Simulation summary

Within r2SCAN+rVV10, tetragonal calcium bismuth telluride Ca3BiTe4 (I4/mmm, no. 139) is found to have an ε_2^inter(3 eV) of 3.8 and an ε_2^inter(5 eV) of 8.2.